First-principles data

Q: What does ωB97M-V/SMD//B3LYP-D4 give for the aqueous cleavage of the Si-O bond of Si(NHSiH3)(OSiH3)(OH)-OSiH3 (a cluster model of silicon oxynitride) by F⁻ (3 further explicit waters, etchant at 1 mol/L, associative path) (remark: this method missed its lab check)?
A: The electronic energy of the entrance-channel complex relative to the separated-reactant asymptote is -52.6 kJ mol⁻¹, the electronic energy ΔE of the first TS (formation of the silicon-fluorine bond) with the isolated reactants as zero is -45.1 kJ mol⁻¹, the ΔE$_{el}$(separated reactants → intermediate adduct) is -67.8 kJ mol⁻¹, the electronic energy change from the isolated reactants to transition state 2 (Si-O bond dissociation) is -13.9 kJ mol⁻¹ and the electronic energy of the exit-channel complex relative to the separated-reactant asymptote is -34.1 kJ mol⁻¹.

Task: estimate the a collision-limit estimate on PBE0-D3(BJ) result for the gas-phase reaction ScCl2(OiPr) → ScCl2 + OiPr (remark: not checked against measurements).
Answer: log₁₀ of the upper-bound high-pressure-limit rate coefficient in s⁻¹ at 200 °C -34.4, log₁₀ of the upper-bound high-pressure-limit rate coefficient in s⁻¹ at 300 °C -25.1 and log₁₀ of the upper-bound high-pressure-limit rate coefficient in s⁻¹ at 400 °C -18.6

Task: estimate the r2SCAN result for an O atom (bonded to 2 Ga and 1 Zn; 3.79 Å from the defect) at an O vacancy holding one H (charge -1; as H on metal; the missing O was bonded to 3 In; nearest metals In at 1.9 Å, In at 1.9 Å, In at 2.0 Å, Zn at 2.9 Å and Ga at 3.5 Å) in amorphous InGaZnO$_4$ generated with a cooling rate of 3 K/ps (remark: such values missed their lab check; a learned potential made the glass; metals trap two of the electrons, and in HSE06 such forms are almost never as stable as charge +1; includes a lasting rearrangement of the glass).
Answer: ¹⁷O C_Q 3.13 MHz and quadrupole asymmetry parameter η 0.73

Q: What does PBEsol + Boltzmann transport with a constant mean free path give for Bi$_2$GaLa (space group P6/mmm, #191) (r2SCAN-relaxed structure) (remark: not checked against measurements; without dispersion, so weakly bound layers or chains may lie too far apart)?
A: The three-axis average of the transverse orbital MR at a field-mean free path product of 100 T nm is 13 %, the three-axis average of the transverse orbital MR at a field-mean free path product of 1000 T nm is 220 %, the orbital magnetoresistance with field parallel to current (average of three axes, B times mean free path = 100 T nm) is 7.4 % and the orbital magnetoresistance with field parallel to current (average of three axes, B times mean free path = 1000 T nm) is 73 %.

Task: estimate the RPBE at r²SCAN's lattice result for the H$_{i}$-Sc$_{Hf}$ associate in HfO$_4$Zr (space group Pc, #7) (polar orthorhombic phase, Hf and Zr in alternate (001) planes, charge -2, C1 symmetry, local vibrational mode: the 3rd highest of 3).
Answer: harmonic vibrational wavenumber 1048 cm^-1

Q: What does one-shot HSE06 on r²SCAN+rVV10 orbitals and geometries give for a substrate-free HfO$_2$ film 5 cation layers thick, cut parallel to the (101) plane of the tetragonal P42/nmc crystal (2 O removed from each face of the 45 Å² slab cell with 2 F added for each one, indexed using cell edges of 3.6, 3.6 and 5.2 Å) (remark: not checked against measurements)?
A: The bulk energy of the parent phase with respect to monoclinic P21/c bulk is 155.5 meV per cation.

Q: What does rev-vdW-DF2 give for a substitutional Rh impurity at a lattice site 4.4 Å beneath the (110) surface of Mo (remark: this method missed its lab check on pure metals)?
A: The formation energy of substitutional Rh on the Mo site (referenced to the elemental solids) is 0.55 eV.

Task: estimate the r2SCAN result for a H$_{i}$ center in alpha-quartz O$_2$Si (space group P3$_2$21, #154) (charge -1, C1 symmetry, local vibrational mode: the highest of 3, mainly a stretch of Si-H).
Answer: harmonic vibrational wavenumber 2044 cm^-1, harmonic wavenumber with deuterium substituted for the hydrogen atom of the defect 1470 cm^-1 and harmonic wavenumber for ²⁸Si → ³⁰Si substitution at a site 1.51 Å from the H atom of the defect 2043 cm^-1